First-principles data

1. Lu2Mo2O7 [I4_1/a], element: Lu: harmonic phonons (r2SCAN+U, with PBEsol+U's Born charges) root-mean-square displacement of Lu along one axis at 0 K by r2SCAN+U 0.0368 Å, root-mean-square displacement of Lu along one axis at 298 K by r2SCAN+U 0.104 Å